[r2SCAN] Al (aluminum) (Fm-3m), off-center substitutional F on the Al site, 108-atom host supercell: middle principal value of the elastic dipole tensor = 3.0 eV, highest principal value of the elastic dipole tensor = 3 eV